With r2SCAN+rVV10, we obtain for a free-standing (101) film of 5 cation layers cut from tetragonal (P42/nmc) Hf0.5Zr0.5O2 (indexed on a 3.6 × 3.6 × 5.2 Å cell, Hf and Zr in alternate planes, with 3 NH3 taken up on each face per 45 Å² cell) (remark: not checked against measurements; it may have no barrier to the lower form; some molecules are loosely bound and turn easily; sensitive to the arrangement of H; only metastable) a mean Bader charge of O bound to 3 cations (at the face with the higher vacuum level) of -1.34 e, a mean bond length of O bound to 4 cations (at the face with the higher vacuum level) of 2.20 Å and a mean Bader charge of O bound to 4 cations (at the face with the higher vacuum level) of -1.34 e.